Simulation summary

intermetallic BaIrGa3 in Imma, orthorhombic / r2SCAN meta-GGA / principal EFG component V_zz at the Ir site -10.9 ×10²¹ V/m² / (V_xx − V_yy)/V_zz at the Ir site 0.55